r2SCAN+U gives Na2MoF5 [C2/c, monoclinic] a site-resolved magnetic moment (Mo) of 1.72 Bohr magnetons. r2SCAN+rVV10 gives KTl3Cl4 [Cmmm] an energy spacing of the two uppermost valence bands of 1.23 eV.